Simulation summary

Nb3Si2 (P4/mbm) was studied in rMS-RPBEl, where its cell volume per atom equals 15.8 Å3/atom.

Zr2CAs (R3m) was studied in r²SCAN, where its volumetric mass density equals 6.770 g/cm^3, its ⟨dNN⟩ equals 2.459 angstrom, its lattice parameter along the a axis equals 3.478 angstrom, its c lattice constant equals 18.93 angstrom and its average Zr-site bond length (3 nearest neighbors) equals 2.373 angstrom.

TiZn6O8 (Fm-3m) was studied in LDA+U, where its electron band mass equals 0.26 mₑ.

Within r²SCAN, GaFe3 (Immm) (+2% strain along [010], no Poisson relaxation) is found to have a N(E) within ~0.2 eV of EF of 0.487 states/eV per atom, a ⟨vF⟩ of 4.680 10⁵ m/s, a spin polarization ratio near the Fermi energy of -35.58 %, a largest on-site spin moment of 2.751 μ_B, a total energy per atom referenced to zero strain of 4.532 meV/atom and a tension-positive uniaxial stress of 5.725 GPa. In the lab, unstrained GaFe3 (Fm-3m) shows an ordered moment of 1.5 μB (for Fe, 298 K, site A).